Calculated properties

HSE06 gives Ge7S2SeTe4 [R3m, No. 160] (+1.6% biaxial strain in the (0001) plane) a calculated VBM–CBM gap of 0.7 eV. r2SCAN gives WAs [Pnma, No. 62] (+3% biaxial strain in the (001) plane) a longest center-to-vertex distance in the W coordination polyhedron of 2.757 Å and a strain perpendicular to the (001) plane of -2.453 %. OFR2 gives MoN [P63/mmc, No. 194] an electronic DOS in a window of about ±0.2 eV centered on the Fermi energy of 0.383 states/eV per atom. r²SCAN+D3(BJ) gives monoclinic NaSbS2 (started as C2/c) (remark: doubtful: it includes the strain energy of another functional's geometry) an E − E(C2/m) of -22.77 meV/atom. rev-vdW-DF2 gives SnSeTe [P3m1, No. 156] a calculated VBM–CBM gap of 0.0 eV. PET-OMat-S+D3(BJ) (machine-learned potential) predicts that CS14 [R-3m, No. 166] (at 4.5 GPa) (remark: without LO-TO splitting) has a highest Γ-point phonon frequency of 1517 1/cm. r²SCAN+D3(BJ) predicts that C5H3Cl2HgI2As [C2/c, No. 15] has a calculated direct band gap of 2.455 eV. r2SCAN gives BaCu3O4 [Cmmm] (+1.5% uniaxial strain along [001]) a uniaxial stress (tension positive) of 0.970 GPa.